r2SCAN run on amorphous In-Ga-Zn oxide (In:Ga:Zn = 1:2:1), Ga atom (bonded to 4 O; 3.40 Å from the defect) (the higher in coupling of 2 such) at an O vacancy (charge +2; the missing O was bonded to 1 In, 1 Ga and 1 Zn; nearest metals Ga at 1.9 Å, Zn at 2.1 Å, In at 3.0 Å, In at 3.1 Å and In at 3.4 Å) (remark: such values missed their lab check; a learned potential made the glass; the structure isn't a minimum in HSE06; includes a lasting rearrangement of the glass) finished: nuclear quadrupole coupling constant C_Q of ⁷¹Ga = 20.4 MHz, electric field gradient asymmetry parameter = 0.88
r2SCAN run on amorphous W64B20N16 (remark: not checked against measurements; a learned potential made the glass) finished: density = 16.06 g/cm³, rough bulk modulus = 290 GPa
r²SCAN+rVV10 run on single Nb atom on free-standing ML 1T-PtS2 with a top-bottom S vacancy pair at the shortest possible separation, at its final position after adsorption (remark: this method missed its lab check) finished: atom-to-midplane distance of the sheet = 1.29 angstrom
RPBE//rev-vdW-DF2 run on atomic Al adsorbed on Al/Co-terminated CoAl(110) precovered with 14.3 Al per nm², cell cross-section 0.91 nm^2 (remark: the same calculation in rev-vdW-DF2 missed its lab check on clean surfaces) finished: ΔE_form vs. Al(s) = -0.01 eV, change in adsorption energy relative to the clean surface (positive = weaker binding) = 0.33 eV
rev-vdW-DF2 run on RuCl2(CO)3* → RuCl(CO)3* + Cl* on Al-terminated RuAl(100) with 3.7 Cl nm⁻² preadsorbed, cell cross-section 1.07 nm^2 (remark: this method missed its lab check on clean surfaces' barriers; the barrier may be too high, as the path starts above the reactants' lowest state; the search may have missed a lower arrangement of the layer) finished: Ea from the adsorbed reactant = 0.86 eV, transition-state energy relative to the gas-phase reactant = -3.25 eV
r²SCAN+rVV10 run on 4H-SiC(0001), with one OH on each top Si atom, band of the O-H stretch of hydrogen-bonded OH bonded to Si (the 3rd highest in wavenumber of 3 such; one mode per cell) at the reacting site after the step O-H* + HfCl4 → O-HfCl3* + HCl, 1.0 nm² cell (remark: an idealized termination; the product may have lower forms) finished: harmonic vibrational wavenumber ν̃ = 3423 1/cm, harmonic wavenumber ν̃ of the deuterated analogue (D instead of H) = 2497 1/cm
r²SCAN+rVV10 run on galena (lead sulfide) (Fm-3m, #225), Sb_Pb center finished: nearest-neighbour Sb–S distance, charge state +1 = 2.54 angstrom, off-center displacement of Sb (charge state +1) = 0.23 angstrom
r2SCAN run on a-InGaZnO (In:Ga:Zn = 2:1:3), O atom (bonded to 2 In, 1 Ga and 1 Zn; to 1 In, 1 Ga and 1 Zn without the defect; 2.76 Å from the defect) at an O vacancy (charge +2; the missing O was bonded to 3 In and 1 Zn; nearest metals In at 2.3 Å, In at 2.3 Å, In at 2.4 Å, Zn at 2.8 Å and Zn at 3.3 Å) (remark: such values missed their lab check; a learned potential made the glass) finished: C_Q (e²qQ/h) of ¹⁷O = 3.90 MHz, electric field gradient asymmetry parameter = 0.53
RPBE on r²SCAN geometries run on CoSi2 (cobalt disilicide) (Fm-3m, #225), migration of the Re interstitial (remark: not checked against measurements) finished: migration barrier in all three dimensions = 2.79 eV, solution energy at the highest saddle point, relative to bulk Re = 3.31 eV
DD-PBE0 on HSE06 geometries run on wurtzite AlN (P63mc), Si on Al's site next to Zr on Al's site, charge +1, spin 1/2, about C1 symmetry, nucleus: N with 1 Si at 1.73 Å, 2 Al at 1.91 to 1.92 Å and 1 Zr at 2.16 Å, 2.16 Å from the atom with the most spin finished: isotropic hyperfine parameter A_iso of ¹⁴N = 2.46 MHz, nitrogen-14 anisotropic hyperfine parameter (A∥ − a)/2 = 1.38 MHz, ¹⁴N quadrupole coupling constant e²qQ/h = -1.10 MHz, Voronoi atomic spin population ρ = 0.050 electrons
ωB97M-V/SMD//B3LYP-D4 with no outer waters run on [Zn(C2H8N2)3]2+ cation in aqueous media, octahedral, singlet, ligand bound by 6 amine N; ligand, in any protonation state: ethylenediamine finished: WBI of the Zn–N bond to the ligand's amino group = 0.12
r²SCAN on r²SCAN+rVV10 geometries run on amorphous Y2O3, reaction Y-O + HBr → Y-Br + H-O of one molecule with one Y-O bond, at one 2.2 Å bond picked as typical, with the attacked Y bonded to 6 O, and the leaving O to 4 Y at angles of 104°, 106° and 134° to the bond (remark: the same calculation in r2SCAN+rVV10 missed its lab check on reaction energies; a learned potential made the glass; other bonds change too; the search is unsure in glasses with a metal; the molecule falls apart with no barrier; the attacked bond doesn't fully break) finished: ΔE_rxn (vs. free molecule + empty glass, negative = favourable) = 0.45 eV
HSE06 run on orthorhombic antimony trisulfide, P_Sb center, 4c Wyckoff site, 6 S neighbors, mean distance 2.84 Å finished: nearest-neighbour P–S distance, charge state +2 = 1.98 angstrom, off-center displacement of P (charge state +2) = 1.75 angstrom, nearest-neighbour P–S distance, charge state 0 = 2.16 angstrom, off-center displacement of P (charge state 0) = 0.38 angstrom, nearest-neighbour P–S distance, charge state -2 = 2.13 angstrom, off-center displacement of P (charge state -2) = 1.28 angstrom
ωB97M-V//ωB97X-D3(BJ) run on gas-phase dissociative electron attachment e⁻ + YCl2(OtBu) → YCl(OtBu)⁻ + Cl (remark: not checked against measurements) finished: 0 K thermochemical limit for the reaction = 4.22 eV
rev-vdW-DF2 run on the reaction MoCp(CO)2* → Mo(CO)2* + (Cp)* on Mo(110) precovered with 11.4 O per nm², 1.75 nm² cell (remark: this method missed its lab check on clean surfaces' barriers; the layer rearranges into a higher form than its reference, and a lower one may exist; the layer has a lower arrangement that the search missed; the barrier may be far too high, as the path may not begin at the reactant's lowest pose; the surface itself rearranges; the saddle is mainly another motion than the bond's breaking) finished: reverse Ea relative to isolated adsorbed products = 1.37 eV
r²SCAN+rVV10 run on clean Si0.5Ge0.5(100)-p(2×2) with buckled dimers, surface Si atom (bonded to Si and 2 Ge, and to N of the adsorbate; 0.4 Å below the adsorbate-free surface's top heavy atom) beside intact adsorbed SiMe3(NMe2), 0.82 nm⁻² coverage (remark: one random arrangement of the alloy) finished: d_Si-Si = 2.40 angstrom, shortest Si-Ge bond distance = 2.44 angstrom, length of the longest silicon–germanium bond = 2.54 angstrom, surface–adsorbate Si–N bond length = 1.98 angstrom